Q: What does rVV10+SOC give for VHf₂SeS₅ (space group No. 8) (at p = 2 GPa)?
A: The magnetic moment per atom is 0.11 μ_B/atom.

Task: estimate the DFT-PBEsol result for Sn2Cr3S8 (space group C2/m).
Answer: magnetic moment per atom 0.62 μ_B/atom